Simulation summary

## Ti6IrSb (Pm-3)
r2SCAN results
orbital-resolved DOS at EF for Ti 3d (eV⁻¹ per Ti atom): 1.32
orbital-resolved DOS at EF for Ir 5d (eV⁻¹ per Ir atom): 0.31
orbital-resolved DOS at EF for Sb 5s (eV⁻¹ per Sb atom): 0.010
orbital-resolved DOS at EF for Sb 5p (eV⁻¹ per Sb atom): 0.11

## Sr12As6N (R-3)
r²SCAN+rVV10 results
orbital-resolved DOS at EF for Sr 4d (eV⁻¹ per Sr atom): 0.048
orbital-resolved DOS at EF for As 4s (eV⁻¹ per As atom): 0.004
orbital-resolved DOS at EF for As 4p (eV⁻¹ per As atom): 0.026
orbital-resolved DOS at EF for N 2p (eV⁻¹ per N atom): 0.031

## Y₁₀SiSb₅ (Pmc2₁, #26)
r²SCAN+rVV10 results
orbital-resolved DOS at EF for Y 4d (eV⁻¹ per Y atom): 0.94
orbital-resolved DOS at EF for Si 3p (eV⁻¹ per Si atom): 0.13
orbital-resolved DOS at EF for Sb 5s (eV⁻¹ per Sb atom): 0.007
orbital-resolved DOS at EF for Sb 5p (eV⁻¹ per Sb atom): 0.079

## Mg₃Au₂Ga (Immm, #71)
r2SCAN results
orbital-resolved DOS at EF for Au 5d (eV⁻¹ per Au atom): 0.055
orbital-resolved DOS at EF for Ga 4s (eV⁻¹ per Ga atom): 0.060
orbital-resolved DOS at EF for Ga 4p (eV⁻¹ per Ga atom): 0.64

## AuGeSe (Pca2₁, #29)
r2SCAN results
orbital-resolved DOS at EF for Au 5d (eV⁻¹ per Au atom): 0.27
orbital-resolved DOS at EF for Ge 4s (eV⁻¹ per Ge atom): 0.17
orbital-resolved DOS at EF for Ge 4p (eV⁻¹ per Ge atom): 0.30
orbital-resolved DOS at EF for Se 4p (eV⁻¹ per Se atom): 0.56

## CaMg₂Ga (Cmcm, #63)
r2SCAN results
orbital-resolved DOS at EF for Ca 3d (eV⁻¹ per Ca atom): 0.57
orbital-resolved DOS at EF for Ga 4s (eV⁻¹ per Ga atom): 0.021
orbital-resolved DOS at EF for Ga 4p (eV⁻¹ per Ga atom): 0.77

## HfVFe (Imma, #74)
r2SCAN results
orbital-resolved DOS at EF for Hf 5d (eV⁻¹ per Hf atom): 0.52
orbital-resolved DOS at EF for V 3d (eV⁻¹ per V atom): 0.65
orbital-resolved DOS at EF for Fe 3d (eV⁻¹ per Fe atom): 0.44

## Cu₃Zn₂Al₂ (R3̄m, #166)
r2SCAN results
orbital-resolved DOS at EF for Cu 3d (eV⁻¹ per Cu atom): 0.077
orbital-resolved DOS at EF for Zn 3d (eV⁻¹ per Zn atom): 0.008
orbital-resolved DOS at EF for Al 3p (eV⁻¹ per Al atom): 0.37

## CaIrSn (P-62m)
r2SCAN results
orbital-resolved DOS at EF for Ca 3d (eV⁻¹ per Ca atom): 0.24
orbital-resolved DOS at EF for Ir 5d (eV⁻¹ per Ir atom): 0.47
orbital-resolved DOS at EF for Sn 5s (eV⁻¹ per Sn atom): 0.045
orbital-resolved DOS at EF for Sn 5p (eV⁻¹ per Sn atom): 0.57

## Fe₂Co₃Pt (P1̄, #2)
r2SCAN results
orbital-resolved DOS at EF for Fe 3d (eV⁻¹ per Fe atom): 0.49
orbital-resolved DOS at EF for Co 3d (eV⁻¹ per Co atom): 0.65
orbital-resolved DOS at EF for Pt 5d (eV⁻¹ per Pt atom): 0.24

## Nb₂PtAu₂ (Immm, #71)
r2SCAN results
orbital-resolved DOS at EF for Nb 4d (eV⁻¹ per Nb atom): 1.15
orbital-resolved DOS at EF for Pt 5d (eV⁻¹ per Pt atom): 0.50
orbital-resolved DOS at EF for Au 5d (eV⁻¹ per Au atom): 0.14

## NiInZrS3 (P-1)
r2SCAN results
orbital-resolved DOS at EF for Ni 3d (eV⁻¹ per Ni atom): 0.62
orbital-resolved DOS at EF for In 5s (eV⁻¹ per In atom): 0.037
orbital-resolved DOS at EF for In 5p (eV⁻¹ per In atom): 0.037
orbital-resolved DOS at EF for Zr 4d (eV⁻¹ per Zr atom): 0.091
orbital-resolved DOS at EF for S 3p (eV⁻¹ per S atom): 0.12